- Ca1 Cd1 K2 Sb2 (P-4m2): PET-OMat-S (machine-learned potential) (remark: without LO-TO splitting) highest Γ-point phonon frequency 199 cm^-1